When BaCe2Si2S8 in Cc is calculated with r2SCAN+rVV10, the dNN(Si–S) is 2.10 Å, the dNN(Ce–S) is 2.81 Å and the dNN(Ba–S) is 3.04 Å.